Simulation summary

Compound & Case & Theory & Result \\
\hline
first transition state in the aqueous cleavage of the Ge-N bond of Ge(OH)3-NHGeH3 (a cluster model of germanium oxynitride) by F⁻ & 3 further explicit waters, etchant at 1 mol/L, associative path; at this point: Ge-F forms & ωB97M-V/SMD//B3LYP-D4 & Wiberg bond index of the Ge–N bond to the leaving group 0.81; IAO net charge q(Ge) of the central atom 1.70 e; IAO charge on the leaving N -1.06 e; Wiberg index of the developing Ge···F bond 0.11 \\
third intermediate in the aqueous cleavage of the Ge-N bond of Ge(OH)3-NH2 (a cluster model of the oxidised surface of a nitride of Ge) by OH⁻ & 3 further explicit waters, etchant at 1 mol/L, associative path; at this point: adduct & ωB97M-V/SMD//B3LYP-D4 & Wiberg bond index of the Ge–N bond to the leaving group 0.38; IAO net charge q(Ge) of the central atom 1.66 e; IAO charge on the leaving N -0.75 e \\
second transition state in the aqueous cleavage of the Ge-N bond of Ge(OH)3-NH2 (a cluster model of the oxidised surface of a nitride of Ge) by HF with H3O⁺ & 3 further explicit waters, etchant at 1 mol/L, its parts already together, associative path; at this point: Ge-N breaks & ωB97M-V/SMD//B3LYP-D4 & Wiberg bond index of the Ge–N bond to the leaving group 0.08; IAO net charge q(Ge) of the central atom 1.84 e; IAO charge on the leaving N -0.85 e \\
first transition state in the aqueous cleavage of the Ge-N bond of Ge(OH)3-NH2 (a cluster model of the oxidised surface of a nitride of Ge) by F⁻ & 3 further explicit waters, etchant at 1 mol/L, associative path; at this point: Ge-F forms & ωB97M-V/SMD//B3LYP-D4 & Wiberg bond index of the Ge–N bond to the leaving group 0.80; IAO net charge q(Ge) of the central atom 1.71 e; IAO charge on the leaving N -0.95 e; Wiberg index of the developing Ge···F bond 0.13 \\
third intermediate in the aqueous cleavage of the Ge-N bond of Ge(OH)3-NHGeH3 (a cluster model of germanium oxynitride) by OH⁻ & 3 further explicit waters, etchant at 1 mol/L, associative path; at this point: adduct & ωB97M-V/SMD//B3LYP-D4 & Wiberg bond index of the Ge–N bond to the leaving group 0.40; IAO net charge q(Ge) of the central atom 1.64 e; IAO charge on the leaving N -0.86 e \\
second transition state in the aqueous cleavage of the Ge-N bond of Ge(OH)3-NHGe(OH)3 (a cluster model of the oxidised surface of a nitride of Ge) by OH⁻ & 3 further explicit waters, etchant at 1 mol/L, associative path; at this point: H transfer & ωB97M-V/SMD//B3LYP-D4 & Wiberg bond index of the Ge–N bond to the leaving group 0.52; IAO net charge q(Ge) of the central atom 1.68 e; IAO charge on the leaving N -0.98 e \\
second transition state in the aqueous cleavage of the Ge-N bond of Ge(OH)3-NH2 (a cluster model of the oxidised surface of a nitride of Ge) by HF2⁻ & 3 further explicit waters, etchant at 1 mol/L, associative path; at this point: Ge-F forms & ωB97M-V/SMD//B3LYP-D4 & Wiberg bond index of the Ge–N bond to the leaving group 0.45; IAO net charge q(Ge) of the central atom 1.72 e; IAO charge on the leaving N -0.75 e; Wiberg index of the developing Ge···F bond 0.14 \\
second transition state in the aqueous cleavage of the Ge-N bond of Ge(OH)3-NHGe(OH)3 (a cluster model of the oxidised surface of a nitride of Ge) by H2O2 (keeping its O-O bond) & 3 further explicit waters, etchant at 1 mol/L, associative path; at this point: H transfer & ωB97M-V/SMD//B3LYP-D4 & Wiberg bond index of the Ge–N bond to the leaving group 0.63; IAO net charge q(Ge) of the central atom 1.67 e; IAO charge on the leaving N -1.00 e \\
the first intermediate in the aqueous cleavage of the Ge-N bond of Ge(OH)3-NHGe(OH)3 (a cluster model of the oxidised surface of a nitride of Ge) by water & 3 further explicit waters, in pure water, associative path; at this point: adduct & ωB97M-V/SMD//B3LYP-D4 & Wiberg bond index of the Ge–N bond to the leaving group 0.53; IAO net charge q(Ge) of the central atom 1.71 e; IAO charge on the leaving N -0.89 e \\